r2SCAN predicts that the recoil ejection of SiBr from the surface of β-Si3N4(0001) with 6.0 NH2 and 6.0 NH per nm², then modified (NH2 replaced by Br: 0.7 per nm²) (SiBr with 3 Si-N bonds to the surface given a translational kick straight out along the normal, its Si starting 2.30 Å under the highest atom, in a 1.50 nm² cell at 0 K) has a ⟨d(Si-N)⟩ to the surface before the kick of 1.71 Å, a pre-kick Si-Br bond length in the group of 2.29 Å, a summed Bader atomic charges of the moiety before the momentum kick of 2.24 e, a net Bader charge of the kicked silicon atom prior to recoil of 2.97 e and an avg. Bader charge (bonded N neighbors, pre-kick) of -2.20 e.